* LiFeSi2O6 [P21/c], at 300 K: r2SCAN+U frequency ω at which the normalized cumulative κ_L of 100 nm grains reaches 50% 102 1/cm, frequency ω at which the normalized cumulative κ_L of 100 nm grains reaches 90% 345 1/cm
* Er2Mg3Ru [P4/mmm]: r2SCAN Drude plasma energy 4.9 eV, square root of the mean-square Fermi velocity 0.73 ×10⁶ m/s, sum of the spin-up and spin-down DOS at the Fermi energy 0.40 per eV per atom, dimensionless electron–phonon coupling (EPC) strength λ 0.22, electron–phonon transport coupling constant λ_tr 0.20, energy below which phonons contribute 50% of the transport coupling constant λ_tr 18 meV
* monoclinic CsC4O3SF9 [P21]: r2SCAN and r2SCAN+rVV10 (remark: signs depend on the cell's orientation) ionic contribution to the clamped EO tensor element r32 -0.17 pm/V, ionic contribution to the clamped EO tensor element r43 -0.01 pm/V, ionic contribution to the clamped EO tensor element r63 -0.15 pm/V, ionic contribution to the clamped EO tensor element r41 0.14 pm/V, ionic contribution to the clamped EO tensor element r61 -0.09 pm/V, ionic contribution to the clamped EO tensor element r12 0.05 pm/V
* monoclinic Sr2PtSnO6 [P21/c]: r2SCAN (remark: without LO-TO splitting) ω_max(Γ) 727 1/cm
* orthorhombic BaB2Se6 [Cmce], n-type carriers: HSE06 with spin–orbit coupling Seebeck coefficient S at T = 900 K and doping concentration 1e+18 cm⁻³ -738 uV/K, Seebeck coefficient S at T = 900 K and doping concentration 1e+19 cm⁻³ -540 uV/K, Seebeck coefficient S at T = 900 K and doping concentration 1e+20 cm⁻³ -342 uV/K, Seebeck coefficient S at T = 900 K and doping concentration 1e+21 cm⁻³ -151 uV/K
* orthorhombic YAl2N3 [Cmc21]: r2SCAN strongest infrared line wavenumber 701 1/cm, I_IR of the strongest band 1114 km/mol, total IR intensity 6943 km/mol, highest polar LO phonon frequency 843 1/cm
* monoclinic Gd2OS2 [P21/c]: r2SCAN (remark: without LO-TO splitting) ω_max(Γ) 500 1/cm
* triclinic LaBi3Ni4O12 [P1]: r2SCAN+U nonpolar reference energy per atom above the polar state 126 meV per atom